Calculated properties

Formula, Symmetry, System, Method, Remark, Isotropic ²⁹Si hyperfine parameter A_iso [MHz], ²⁹Si anisotropic hyperfine parameter b (with A∥ = a + 2b) [MHz]
diamond cubic Si, Fd-3m, "Au on Si's site next to Ge on Si's site, charge +1, spin 1, about Cs symmetry, nucleus: Si with 4 Si at 2.35 to 2.36 Å, 5.95 Å from the atom with the most spin, mean of 2 alike", DD-PBE0 on HSE06 geometries, the ground state is unsure; the isotropic part lacks core polarization, -8.79, -2.38
4H-SiC, -, "complex formed by a silicon-on-carbon antisite and the oxygen interstitial, 4H polytype, charge +1, spin 1/2, on the quasi-cubic site of C, about C1 symmetry, nucleus: Si with 4 C at 1.87 to 1.89 Å, 4.63 Å from the atom with the most spin", HSE06 hybrid DFT, this charge is never the stable one; the isotropic part lacks core polarization, -51.3, -7.06
alpha-quartz SiO2, P3221, "complex formed by gallium substituting for silicon and the lithium interstitial, charge -1, spin 1/2, about C1 symmetry, nucleus: Si with 4 O at 1.58 to 1.64 Å, 3.39 Å from the atom with the most spin", HSE06 hybrid DFT, this charge is never the stable one; the isotropic part lacks core polarization, -14.7, -0.56
Si2N2O, Cmc21, "B on Si's site next to N on O's site, charge -1, spin 1/2, about C1 symmetry, nucleus: Si with 4 N at 1.69 to 1.75 Å, 1.69 Å from the atom with the most spin", HSE06 hybrid DFT, the isotropic part lacks core polarization, 37.8, -1.70
zinc-blende SiGe, F-43m, "complex formed by boron substituting for germanium and the fluorine interstitial, an ordered alloy, charge -1, spin 1/2, about Cs symmetry, nucleus: Si with 4 Ge at 2.38 to 2.40 Å, 5.54 Å from the atom with the most spin, mean of 2 alike", HSE06 hybrid DFT, this charge is never the stable one; probably depends on the cell's size; the isotropic part lacks core polarization, -30.5, -2.13
β-Si3N4, P63/m, "Ge on Si's site next to P on Si's site, charge 0, spin 1/2, about C1 symmetry, nucleus: Si with 4 N at 1.74 Å, 4.52 Å from the atom with the most spin", HSE06 hybrid DFT, this charge is never the stable one; the isotropic part lacks core polarization, -16.4, -0.94
tetragonal HfSiO4, I41/amd, "complex formed by lanthanum substituting for hafnium and yttrium substituting for hafnium, charge 0, spin 1, about C1 symmetry, nucleus: Si with 4 O at 1.60 to 1.62 Å, 6.25 Å from the atom with the most spin", DD-PBE0 on HSE06 geometries, the defect's images may have set the spin's place; the isotropic part lacks core polarization, 15.8, -0.17